compound, symmetry, system, theory, remark, result
Ge1 Mo1 Si1, "Pnma, #62", -, MACE-MPA-0 (machine-learned potential), -, volume 15.0 Å³ per atom
ordered GaSe₀.₅S₀.₅, "P3m1, #156", "two-dimensional (2D) nanosheet, 2 monolayers", optB88-vdW, -, ionization potential 5.76 eV
WGeSi, I4mm, "(110) surface, 7.0 Å film", optB86b-vdW, -, density of states within about 0.2 eV of the Fermi level 0.675 states/eV per atom
magnesium metagermanate(100) surface, "C2/m, #12", film thickness 18.5 Å, DFT-HSE06, -, ionization potential 9.21 eV
Fe3CoNi2, C2/m, "(010) surface, 3.6 Å film", DFT-r2SCAN, -, work function 4.58 eV
C1 Cr1 Mo1 N1(112̄0) surface, "P3m1, #156", film thickness 5.6 Å, MACE-MPA-0 (machine-learned potential), -, surface energy 2.02 J/m²
N3 Ti2 Zr1, "P3̄m1, #164", -, DFT (LDA), -, density of states within about 0.4 eV of the Fermi level 0.389 states/eV per atom
TaNb2C3, I4/mmm, "(001) surface, 6.7 Å film", DFT (LDA), doubtful: it includes the strain energy of another functional's geometry, surface energy 1.86 J/m²